{"formula": "L12 LaPd3", "sg": "Pm-3m", "case": "-2.4% biaxial strain in the (001) plane", "xc": "PET-OMAD-S (machine-learned potential)", "energy relative to the unstrained cell [meV/atom]": 23.63, "mean in-plane stress, positive in tension [GPa]": -8.014}
{"formula": "L12 GeNi3", "case": "uniaxial strain ∥ [111]: +1.6%", "xc": "MACE-MPA-0 (machine-learned potential)", "energy relative to the unstrained cell [meV/atom]": 2.365, "uniaxial stress, positive in tension [GPa]": 4.108}
{"formula": "hexagonal close-packed magnesium metal", "case": "(10-10) in-plane biaxial strain of +4.5%, no out-of-plane cell relaxation", "xc": "PET-OMAD-S (machine-learned potential)", "energy relative to the unstrained cell [meV/atom]": 21.03, "mean in-plane stress, positive in tension [GPa]": 3.019}
{"formula": "zinc-blende GeSi", "case": "(001) in-plane biaxial strain of -2.4%, no out-of-plane cell relaxation", "xc": "DFT (PBEsol)", "energy relative to the unstrained cell [meV/atom]": 15.79, "mean in-plane stress, positive in tension [GPa]": -5.138}
{"formula": "Mg2SiO4", "sg": "Fd-3m", "case": "+1.6% biaxial strain in the (001) plane, other dimensions held", "xc": "PET-MAD-S 1.6 (machine-learned potential)", "energy relative to the unstrained cell [meV/atom]": 6.116, "mean in-plane stress, positive in tension [GPa]": 6.297}
{"formula": "fluorite-type LuH2", "sg": "Fm-3m", "case": "+2.25% biaxial strain in the (001) plane, other dimensions held", "xc": "PET-MAD-S 1.6 (machine-learned potential)", "energy relative to the unstrained cell [meV/atom]": 7.294, "mean in-plane stress, positive in tension [GPa]": 4.864}
{"formula": "LiF (lithium fluoride)", "case": "biaxially strained by +1% in the (111) plane", "xc": "PET-MAD-S 1.6 (machine-learned potential)", "energy relative to the unstrained cell [meV/atom]": 0.843, "mean in-plane stress, positive in tension [GPa]": 1.645}
{"formula": "fluorite calcium difluoride", "case": "biaxially strained by +4.5% in the (001) plane", "xc": "DFT-LDA", "energy relative to the unstrained cell [meV/atom]": 30.64, "mean in-plane stress, positive in tension [GPa]": 8.002}